With r²SCAN+rVV10, we obtain for Ti_3 on clean Si(100)-p(2×2) with buckled dimers (remark: this method missed its lab check; reactions weren't searched for, so a lower one may exist) a ΔE (surface-bond-breaking vs lowest-energy intact configuration) of -0.95 eV.

With r²SCAN+rVV10, we obtain for Rh_6 cluster on α-cristobalite SiO2(101) functionalized with Cl at 4.9 per nm² (remark: this method missed its lab check; reactions weren't searched for, so a lower one may exist) a ΔE (surface-bond-breaking vs lowest-energy intact configuration) of -3.42 eV.